Calculated properties

- Ru(cyclo[C(C(CH3)2)CHCHC(CH3)CHCH]) adsorbed on Ru(10-11): rev-vdW-DF2 net adsorbate charge (Bader partitioning of the electron density) -0.41 e, ΔΦ_ads at an area of 1.59 nm² per adsorbate -0.96 eV, top harmonic vibrational frequency of the adsorbed species 3084 cm-1